Simulation summary

| compound | system | functional | remark | NQCC C_Q for ¹⁷O [MHz] |
|---|---|---|---|---|
| underdense amorphous InGaZnO4 of density 5.24 g/cm³ | O atom (bonded to 1 In and 2 Zn at 1.80 to 2.12 Å), quenched sample no. 6, free of defects | r2SCAN with semicore states | such values missed their lab check; a learned potential made the glass; the sign means little, as η is near 1 | 2.62 |